Formula; Symmetry; Case; Method; Remark; Result; observed
MgSiO₃ post-perovskite; -; -2% equibiaxial strain in (001); SCAN+rVV10; -; "reflectivity at 589 nm 7.538 %; index of refraction n for 589 nm light 1.757; optical constant k at λ = 589 nm 0.000; index of refraction n for 193 nm light 1.950; optical constant k at λ = 193 nm 0.010"; unstrained MgSiO3 (phase not stated): refractive index 1.65 (at 589 nm)
Bi₂LaAlO₆; P4/mmm; -; r2SCAN+rVV10; -; "reflectivity at 589 nm 40.16 %; index of refraction n for 589 nm light 3.943; optical constant k at λ = 589 nm 1.387; index of refraction n for 193 nm light 0.549; optical constant k at λ = 193 nm 1.053"; -
NbCo₃Al₂; P4/mmm; -; GGA-PBEsol; -; "reflectivity at 589 nm 57.04 %; index of refraction n for 589 nm light 3.263; index of refraction n for 193 nm light 1.616; optical constant k at λ = 193 nm 2.298"; -
Ni₃Pb; Pm-3m; lattice parameters set to Pd₃Pb values; r²SCAN; -; "reflectivity at 589 nm 58.50 %; index of refraction n for 589 nm light 2.263; optical constant k at λ = 589 nm 3.341; index of refraction n for 193 nm light 0.918; optical constant k at λ = 193 nm 1.971"; -
V5Cr3; P4/mmm; -; mBEEF; -; "reflectivity at 589 nm 58.96 %; index of refraction n for 589 nm light 3.858; optical constant k at λ = 589 nm 3.742; index of refraction n for 193 nm light 0.574; optical constant k at λ = 193 nm 2.423"; -
Fe₂Co₃Ge; P-3m1; -; r²SCAN; doubtful: two programs disagree under PBEsol; "reflectivity at 589 nm 60.42 %; index of refraction n for 589 nm light 3.534; optical constant k at λ = 589 nm 3.893; optical constant k at λ = 193 nm 1.897"; -
TiAl3N4; Pm-3m; on the lattice of Al3InN4; GGA-PBEsol; -; "reflectivity at 589 nm 12.32 %; index of refraction n for 589 nm light 1.991; optical constant k at λ = 589 nm 0.370; index of refraction n for 193 nm light 2.811; optical constant k at λ = 193 nm 1.374"; -
InB₃N₂P₂; Pmm2; -; r2SCAN+rVV10; -; "reflectivity at 589 nm 32.61 %; index of refraction n for 589 nm light 3.071; optical constant k at λ = 589 nm 1.286; index of refraction n for 193 nm light 2.262; optical constant k at λ = 193 nm 0.679"; -
TiVCr₂N₄; Pmmm; -; r²SCAN; -; "reflectivity at 589 nm 39.94 %; index of refraction n for 589 nm light 2.147; optical constant k at λ = 589 nm 2.096; index of refraction n for 193 nm light 2.180; optical constant k at λ = 193 nm 1.788"; -
TaP; Cmcm; +1% biaxial strain in the (001) plane; GGA-PBEsol; -; "reflectivity at 589 nm 53.64 %; index of refraction n for 589 nm light 3.481; optical constant k at λ = 589 nm 3.156; index of refraction n for 193 nm light 2.295; optical constant k at λ = 193 nm 2.612"; -
Cd₃MnS₃Se; P4/mmm; -; TM; not the ground state; "reflectivity at 589 nm 29.62 %; index of refraction n for 589 nm light 3.385; index of refraction n for 193 nm light 1.496; optical constant k at λ = 193 nm 1.860"; -
Zr₄NbGa₃; I4/mmm; -; r²SCAN; -; "reflectivity at 589 nm 58.58 %; index of refraction n for 589 nm light 4.237; optical constant k at λ = 589 nm 3.673; index of refraction n for 193 nm light 1.224; optical constant k at λ = 193 nm 2.280"; -
RbKAg₂Cl₆; P-1; under 2 GPa; GGA-PBEsol; -; "reflectivity at 589 nm 9.029 %; index of refraction n for 589 nm light 1.240; optical constant k at λ = 589 nm 0.659; index of refraction n for 193 nm light 2.144; optical constant k at λ = 193 nm 0.523"; -
BaAu₂Al₂; I4/mmm; under 0.5 GPa; GGA-PBEsol; -; "reflectivity at 589 nm 66.93 %; index of refraction n for 589 nm light 1.584; optical constant k at λ = 589 nm 3.533; index of refraction n for 193 nm light 0.897; optical constant k at λ = 193 nm 1.800"; -
SrMgSn₂Se₄; Cmmm; (100) biaxial strain, ε_∥ = +3%, ε_⊥ = 0; r2SCAN-L; -; "reflectivity at 589 nm 49.14 %; index of refraction n for 589 nm light 3.969; optical constant k at λ = 589 nm 2.554; index of refraction n for 193 nm light 1.521; optical constant k at λ = 193 nm 1.729"; -
V₄GaPb; P4/mmm; -; r²SCAN; -; "reflectivity at 589 nm 51.17 %; index of refraction n for 589 nm light 3.992; index of refraction n for 193 nm light 1.511; optical constant k at λ = 193 nm 2.537"; -
AlB2-type TaB₂; P6/mmm; +3% equibiaxial strain in (10-10); LDA; -; "reflectivity at 589 nm 71.36 %; index of refraction n for 589 nm light 1.893; optical constant k at λ = 589 nm 4.251; index of refraction n for 193 nm light 2.176; optical constant k at λ = 193 nm 2.031"; -
Cu3Au-type TiPt₃; -; uniaxial strain ∥ [110]: -2%; GGA-PBEsol; -; "reflectivity at 589 nm 58.96 %; index of refraction n for 589 nm light 5.008; optical constant k at λ = 589 nm 3.566; index of refraction n for 193 nm light 1.225; optical constant k at λ = 193 nm 1.781"; -
W₂Ru; I4/mmm; -; r²SCAN; doubtful: two programs disagree under PBEsol; "reflectivity at 589 nm 57.37 %; optical constant k at λ = 589 nm 3.484; optical constant k at λ = 193 nm 3.334"; -
Rh₄NiCu; P3m1; -; r²SCAN; -; "reflectivity at 589 nm 70.60 %; index of refraction n for 589 nm light 2.820; optical constant k at λ = 589 nm 4.875; index of refraction n for 193 nm light 0.907; optical constant k at λ = 193 nm 2.014"; -
Pb₃GeS₂Se₂; Cmmm; -; GGA-PBEsol; -; "reflectivity at 589 nm 57.85 %; index of refraction n for 589 nm light 5.840; optical constant k at λ = 589 nm 2.938; index of refraction n for 193 nm light 0.889; optical constant k at λ = 193 nm 1.516"; -
Ba₂Ag₄CuGe₃; P-4m2; +1.5% equibiaxial strain in (001); r²SCAN; -; "reflectivity at 589 nm 56.58 %; index of refraction n for 589 nm light 2.133; optical constant k at λ = 589 nm 3.136; index of refraction n for 193 nm light 1.214; optical constant k at λ = 193 nm 1.735"; -
CuCd₂GaTe₄; Pmn2₁; -; r²SCAN; -; "reflectivity at 589 nm 30.63 %; index of refraction n for 589 nm light 3.353; index of refraction n for 193 nm light 1.541; optical constant k at λ = 193 nm 2.212"; -
Fe₄Co₃PdB₄; Amm2; -; r²SCAN; -; "reflectivity at 589 nm 54.39 %; index of refraction n for 589 nm light 3.424; optical constant k at λ = 589 nm 3.234; index of refraction n for 193 nm light 1.642; optical constant k at λ = 193 nm 1.948"; -